1. hydroxylated monoclinic HfO2(-111), with 2.3 terminal OH and 2.3 bridging OH per nm², N atom (bonded to 2 C and Sn; N-C 1.44 to 1.45 Å, N-Sn 2.08 Å) of intact adsorbed Sn(NMe2)4, coverage 0.76 per nm²: r2SCAN ΔSCF on r2SCAN+rVV10 geometries (remark: its lab check passed, but had no case like this; at best metastable, as a reacted form is lower) N 1s core-level binding energy (CLBE, from the surface's pre-adsorption vacuum level, aligned to one measured peak) 402.33 eV
2. hydroxylated hexagonal (wurtzite) ZnO(10-10) with terminal OH at 3.0, bridging OH at 3.0 and H2O at 3.0 per nm², N atom (in C8H25HfN4; bonded to 2 C and Hf; one of 3 alike) of reacted Hf(NMe2)4 (turned into C8H25HfN4 (with H from the slab, on O)), coverage 0.75 × 10¹⁴ cm⁻²: r2SCAN ΔSCF on r2SCAN+rVV10 geometries (remark: its lab check passed, but had no case like this; other products may be lower) N 1s core-level binding energy (CLBE, from the surface's pre-adsorption vacuum level, aligned to one measured peak) 402.34 eV
3. bare Al(111) slab, N atom (bonded to N, and to 3 Al of the surface) of intact adsorbed N2O, coverage 0.91 × 10¹⁴ cm⁻²: r2SCAN ΔSCF on r2SCAN+rVV10 geometries (remark: its lab check passed, but had no case like this; at best metastable, as a reacted form is lower) N 1s BE (vs. EF, one-point calibration to experiment) 397.95 eV
4. bare InP(110) surface, N atom (in NH2; bonded to 2 H, and to In of the surface) of the adsorbed product of the step NH3 → NH2* + H* (NH3 dissociates at a bond to H), coverage 0.68 × 10¹⁴ cm⁻²: PBEsol ΔSCF on r2SCAN+rVV10 geometries (remark: its lab check passed, but had no case like this; the product may have lower forms) N 1s core-level binding energy (CLBE, from the surface's pre-adsorption vacuum level, aligned to one measured peak) 401.63 eV
5. bare TiN(100) surface, N atom (in C4H12HfN2; bonded to 2 C and Hf) of the adsorbed product of the step Hf(NMe2)3* → Hf(NMe2)2* + NMe2* (earlier: Hf(NMe2)4 dissociates at its bond to NMe2), coverage 0.86 × 10¹⁴ cm⁻²: RPBE ΔSCF on r2SCAN+rVV10 geometries (remark: its lab check passed, but had no case like this; the program warned about the relaxation's electronic state; the product may have lower forms; the hole is probably overscreened in this small cell) N 1s BE (vs. EF, one-point calibration to experiment) 398.47 eV, ΔBE(N 1s) vs. the substrate peak 1.25 eV
6. TiN(001)/a-Al2O3/TiN(001) (+5.2 O/nm²), N atom (bonded to 6 Ti at 2.10 to 2.15 Å; 3.0 Å from the defect's centre; 2.2 Å into the electrode from the electrode's other outer plane) at an N vacancy (4.3 Å into the electrode from the electrode's outer plane) in a stack: LAK ΔSCF on r2SCAN geometries (remark: atoms' shifts narrowly missed their lab check; one small model of the interface; the stack has a lower, rebuilt form) Fermi-level-referenced N 1s binding energy (calibrated with one measured line) 397.07 eV, N 1s core-level shift relative to the mean binding energy inside the defect-free electrode -0.17 eV
7. (0001) surface of ruthenium with every fcc hollow occupied by one hydrogen atom, N atom (bonded to 2 C and Al) of intact adsorbed Al(NMe2)3, coverage 0.99 × 10¹⁴ cm⁻²: r2SCAN ΔSCF on r2SCAN+rVV10 geometries (remark: its lab check passed, but had no case like this; a bond of the surface opens; the hole is probably overscreened in this small cell) N 1s BE (vs. EF, one-point calibration to experiment) 397.26 eV
8. bare Ir(111) slab, N atom (bonded to 2 C and W, and to Ir of the surface; one of 2 alike) of intact adsorbed W(NtBu)2(NMe2)2, coverage 0.63 × 10¹⁴ cm⁻²: r2SCAN ΔSCF on r2SCAN+rVV10 geometries (remark: its lab check passed, but had no case like this) N 1s BE (vs. EF, one-point calibration to experiment) 398.29 eV
9. β-Si3N4(10-10) with 4.5 NH2 and 4.5 NH per nm², surface N atom (bonded to 3 H and Si; donating an H bond to F, donating an H bond to N; level with the adsorbate-free surface's top heavy atom) beside intact adsorbed WF6, coverage 0.76 per nm²: HSE06 ΔSCF on r2SCAN+rVV10 geometries (remark: its lab check passed, but had no case like this; a bond of the surface opens) N 1s core-level binding energy (CLBE, from the surface's pre-adsorption vacuum level, aligned to one measured peak) 404.71 eV, ΔBE(N 1s) vs. the substrate peak 3.31 eV
10. amorphous SiO2 surface at a coverage of 4.1 F atoms per nm², N atom (bonded to 2 C and Hf; one of 3 alike) of intact adsorbed Hf(NEt2)4, coverage 0.69 × 10¹⁴ cm⁻²: PBEsol ΔSCF on r2SCAN+rVV10 geometries (remark: its lab check passed, but had no case like this; one small patch, and a learned potential made the glass; the surface is metastable, as it has a lower form) N 1s core-level binding energy (CLBE, from the surface's pre-adsorption vacuum level, aligned to one measured peak) 403.35 eV
11. pristine C54 TiSi2(001), N atom (bonded to 2 H and C, and to Ti of the surface) of intact adsorbed MeNH2, coverage 0.64 × 10¹⁴ cm⁻²: PBEsol ΔSCF on r2SCAN+rVV10 geometries (remark: its lab check passed, but had no case like this; the thin slab distorts; the surface is metastable, as it has a lower form) N 1s BE (vs. EF, one-point calibration to experiment) 400.58 eV
12. bare Cu(111) slab, N atom (bonded to 2 C and Si, and to Cu of the surface; one of 2 alike) of intact adsorbed SiMe(NMe2)3, coverage 1.14 × 10¹⁴ cm⁻²: PBEsol ΔSCF on r2SCAN+rVV10 geometries (remark: its lab check passed, but had no case like this; the hole is probably overscreened in this small cell) N 1s BE (vs. EF, one-point calibration to experiment) 399.41 eV
13. HfO2 (amorphous) contacted on both sides by TiN(001), N atom (bonded to 3 Hf at 2.03 to 2.15 Å and 1 Ti at 2.14 Å; 0.1 Å from the defect's centre; 2.1 Å into the amorphous HfO2 from the electrode's outer plane) at an O vacancy (2.2 Å into the amorphous HfO2 from the electrode's outer plane) in a stack: LAK ΔSCF on r2SCAN geometries (remark: atoms' shifts narrowly missed their lab check; one small model of the interface; the stack has a lower, rebuilt form; includes a wider rearrangement of the stack; atoms move off their sites) Fermi-level-referenced N 1s binding energy (calibrated with one measured line) 396.75 eV, N 1s core-level shift relative to the mean binding energy inside the defect-free electrode -0.31 eV
14. pristine β-Ga2O3(010), N atom (in C4H12N2Si; bonded to 2 C and Si) of reacted SiH(NMe2)3 (split into C4H12N2Si (on Ga and O), H (on Ga) and C2H6N (on Ga)), coverage 0.73 × 10¹⁴ cm⁻²: r2SCAN ΔSCF on r2SCAN+rVV10 geometries (remark: its lab check passed, but had no case like this; the surface is metastable, as it has a lower form; other products may be lower) N 1s core-level binding energy (CLBE, from the surface's pre-adsorption vacuum level, aligned to one measured peak) 404.57 eV
15. bare Ta(110) slab, N atom (in C6H14NSi; bonded to 2 C and Si) of reacted SiH3(NiPr2) (split into C6H14NSi (on Ta) and 3 × H (on Ta)), coverage 0.81 × 10¹⁴ cm⁻²: RPBE ΔSCF on r2SCAN+rVV10 geometries (remark: its lab check passed, but had no case like this; other products may be lower) N 1s BE (vs. EF, one-point calibration to experiment) 397.56 eV
16. amorphous HfO2 and amorphous SiO2 between TiN(001) electrodes with 1.7 more O per nm², N atom (bonded to 1 H at 1.02 Å and 5 Ti at 2.13 to 2.29 Å; bonded to the added H; in the electrode's outer plane against the amorphous HfO2) at interstitial H (1.0 Å outside the electrode's outer plane against the amorphous HfO2) in a stack: LAK ΔSCF on r2SCAN geometries (remark: atoms' shifts narrowly missed their lab check; one small model of the interface; the stack has a lower, rebuilt form) Fermi-level-referenced N 1s binding energy (calibrated with one measured line) 397.38 eV, N 1s core-level shift relative to the mean binding energy inside the defect-free electrode 0.26 eV
17. bare cubic TaN(100), distorted, surface N atom (bonded to 2 Ta, and to Si of the adsorbate; 0.9 Å above the adsorbate-free surface's top heavy atom) beside reacted SiH3 (split into SiH (on N and Ta) and 2 × H (on Ta)), coverage 0.65 per nm²: PBEsol ΔSCF on r2SCAN+rVV10 geometries (remark: its lab check passed, but had no case like this; the thin slab distorts; the surface is metastable, as it has a lower form; the slab is probably too thin, so it may be 0.4 eV off; other products may be lower) N 1s BE (vs. EF, one-point calibration to experiment) 396.70 eV, ΔBE(N 1s) vs. the substrate peak -1.93 eV
18. Si(100)-2×1 surface saturated with H–Si–Si–NH2 dimers, all oriented the same way within a row, surface N atom (bonded to 2 H and Si, and to Al of the adsorbate; donating an H bond to N; 0.1 Å below the adsorbate-free surface's top heavy atom) beside intact adsorbed AlEt3, coverage 0.85 × 10¹⁴ cm⁻²: PBEsol ΔSCF on r2SCAN+rVV10 geometries (remark: its lab check passed, but had no case like this) N 1s core-level binding energy (CLBE, from the surface's pre-adsorption vacuum level, aligned to one measured peak) 403.09 eV
19. amorphous SiO2 on amorphous InGaZnO4, added N atom (bonded to 1 H at 1.02 Å and 3 In at 2.14 to 2.18 Å; 1.2 Å into the amorphous InGaZnO4 from the interface) at an O vacancy with added NH (charge 0; 1.6 Å into the amorphous InGaZnO4 from the interface) in a stack: HSE06 ΔSCF (remark: atoms' shifts narrowly missed their lab check; one small model of the interface) N 1s core-level binding energy referenced to the a-InGaZnO4 VBM (calibrated against one experimental line) 395.19 eV
20. bare GaN(10-10) surface, surface N atom (bonded to 3 Ga, and to Cl of the adsorbate; level with the adsorbate-free surface's top heavy atom) beside reacted Cl2 (split into Cl (on N) and Cl (on Ga)), coverage 1.01 × 10¹⁴ cm⁻²: PBEsol ΔSCF on r2SCAN+rVV10 geometries (remark: its lab check passed, but had no case like this; other products may be lower; less sure, as electrons probably drifted into a level that the hole pulls down) N 1s core-level binding energy (CLBE, from the surface's pre-adsorption vacuum level, aligned to one measured peak) 403.77 eV, ΔBE(N 1s) vs. the substrate peak 1.69 eV
21. a-HfO2 on a-In2O3, added N atom (bonded to 2 In at 2.05 to 2.08 Å and 2 Hf at 2.08 to 2.16 Å; 0.2 Å into the amorphous In2O3 from the interface) at an O vacancy with 2 N in place of 2 O beside it (charge +5; spin moment 1 μB; 0.7 Å into the amorphous In2O3 from the interface) in a stack: HSE06 ΔSCF (remark: atoms' shifts narrowly missed their lab check; one small model of the interface; the mean of any spin-split line; includes a wider rearrangement of the stack; an unsure alignment; atoms move off their sites; the defect has rebonded away from its first site) N 1s core-level binding energy referenced to the a-In2O3 VBM (calibrated against one experimental line) 393.60 eV
22. nitrided 4H-SiC/SiO2 stack with (0001) and (000-1) interfaces, N atom (bonded to 1 H at 1.03 Å and 3 Si at 1.86 to 1.96 Å; bonded to the added H; 1.2 Å into the amorphous SiO2 from the interface at the Si face (0001) of 4H-SiC) at interstitial H (charge +1; 1.4 Å into the amorphous SiO2 from the interface at the Si face (0001) of 4H-SiC) in a stack: r2SCAN ΔSCF on HSE06 geometries (remark: atoms' shifts narrowly missed their lab check; one small model of the interface) binding-energy separation between the N 1s core level and the 4H-SiC VBM (calibrated with one measured line) 399.20 eV
23. a-Al2O3 with OH coverage of 7.2 nm⁻², N atom (in NH; bonded to H, and to O of the surface; accepting an H bond from O) of reacted atomic N (turned into NH (with H from the slab, on O)), coverage 0.90 × 10¹⁴ cm⁻²: PBEsol ΔSCF on r2SCAN+rVV10 geometries (remark: its lab check passed, but had no case like this; one small patch, and a learned potential made the glass; the surface is metastable, as it has a lower form; other products may be lower; less sure, as electrons probably drifted into a level that the hole pulls down; about the mean of a spin-split line) N 1s core-level binding energy (CLBE, from the surface's pre-adsorption vacuum level, aligned to one measured peak) 405.15 eV
24. hydroxyl-terminated hexagonal La2O3(0001) with a surface OH density of 10.0 nm⁻², N atom (bonded to 2 H and C, and to La of the surface; donating 2 H bonds to O) of intact adsorbed aniline, coverage 0.83 × 10¹⁴ cm⁻²: HSE06 ΔSCF on r2SCAN+rVV10 geometries (remark: its lab check passed, but had no case like this; one of several forms of this termination; the surface is metastable, as it has a lower form; a bond of the surface opens; a little less sure, as it converged slowly) N 1s core-level binding energy (CLBE, from the surface's pre-adsorption vacuum level, aligned to one measured peak) 403.31 eV
25. orthorhombic-phase Hf0.5Zr0.5O2 with TiN(111) top and bottom electrodes and 5.6 O atoms added per nm², added N atom (bonded to 3 Ti at 2.08 to 2.12 Å and 1 Zr at 2.10 Å; 1.3 Å outside the electrode's outer plane that the polarization points away from) at N on O's site (1.3 Å outside the electrode's outer plane that the polarization points away from) in a stack: LAK ΔSCF on r2SCAN geometries (remark: atoms' shifts narrowly missed their lab check; one small model of the interface; the oxide has a head-to-head domain wall) Fermi-level-referenced N 1s binding energy (calibrated with one measured line) 396.60 eV, N 1s core-level shift relative to the mean binding energy inside the defect-free electrode -0.30 eV
26. bare Cu2O(111), N atom (in C5H8N2; bonded to 3 C; one of 2 alike) of reacted 1,3-dimethylimidazol-2-ylidene (turned into C5H8N2O (with O from the slab, with no bond to the surface)), coverage 0.81 per nm²: HSE06 ΔSCF on r2SCAN+rVV10 geometries (remark: its lab check passed, but had no case like this; another termination may be more stable; the surface is metastable, as it has a lower form; includes a rearrangement of the slab; other products may be lower; less sure, as electrons probably drifted into a level that the hole pulls down) N 1s core-level binding energy (CLBE, from the surface's pre-adsorption vacuum level, aligned to one measured peak) 406.42 eV
27. TaN(001)/a-Al2O3/TaN(001) (+4.8 O/nm²), N atom (bonded to 5 Ta at 2.10 to 2.20 Å; 3.0 Å from the defect's centre; in the electrode's outer plane) at C on O's site (2.1 Å into the amorphous Al2O3 from the electrode's outer plane) in a stack: LAK ΔSCF on r2SCAN geometries (remark: atoms' shifts narrowly missed their lab check; one small model of the interface; the stack has a lower, rebuilt form) Fermi-level-referenced N 1s binding energy (calibrated with one measured line) 397.56 eV, N 1s core-level shift relative to the mean binding energy inside the defect-free electrode -0.54 eV
28. hydroxylated (111)-oriented slab of bixbyite In2O3 with 3.4 bridged OH groups per nm², N atom (in NH2; bonded to 2 H, and to 2 In of the surface) of the adsorbed product of the step OH* + NH3 → NH2* + H2O, coverage 0.56 × 10¹⁴ cm⁻²: HSE06 ΔSCF on r2SCAN+rVV10 geometries (remark: the product may have lower forms) N 1s core-level binding energy (CLBE, from the surface's pre-adsorption vacuum level, aligned to one measured peak) 402.36 eV
29. bare monoclinic ZrO2(-111), N atom (bonded to H, N and C) of intact adsorbed benzotriazole, coverage 0.75 per nm²: HSE06 ΔSCF on r2SCAN+rVV10 geometries (remark: its lab check passed, but had no case like this) N 1s core-level binding energy (CLBE, from the surface's pre-adsorption vacuum level, aligned to one measured peak) 407.61 eV
30. (10-10)-oriented AlN whose outermost Al atoms each carry one NH2 and whose outermost N atoms each carry one H, surface N atom (bonded to 3 Al, and to Mg of the adsorbate; 1.7 Å below the adsorbate-free surface's top heavy atom) beside the adsorbed product of the step N-H* + MgCp2 → N-Mg(C5H5)* + CpH, coverage 1.08 × 10¹⁴ cm⁻²: HSE06 ΔSCF on r2SCAN+rVV10 geometries (remark: its lab check passed, but had no case like this; the product may have lower forms) N 1s core-level binding energy (CLBE, from the surface's pre-adsorption vacuum level, aligned to one measured peak) 400.60 eV, ΔBE(N 1s) vs. the substrate peak -0.33 eV
31. bare Mo(110) slab, N atom (in C8H20N2Si; bonded to 2 C and Si) of reacted SiH2(NEt2)2 (split into C8H21N2Si (on Mo) and H (on Mo)), coverage 0.65 × 10¹⁴ cm⁻²: PBEsol ΔSCF on r2SCAN+rVV10 geometries (remark: its lab check passed, but had no case like this; other products may be lower) N 1s BE (vs. EF, one-point calibration to experiment) 398.30 eV
32. a-Ta2O5 with OH coverage of 4.7 nm⁻², N atom (bonded to 2 C, and to Ta of the surface) of intact adsorbed pyridine, coverage 0.79 × 10¹⁴ cm⁻²: r2SCAN ΔSCF on r2SCAN+rVV10 geometries (remark: its lab check passed, but had no case like this; one small patch, and a learned potential made the glass; the surface is metastable, as it has a lower form) N 1s core-level binding energy (CLBE, from the surface's pre-adsorption vacuum level, aligned to one measured peak) 404.38 eV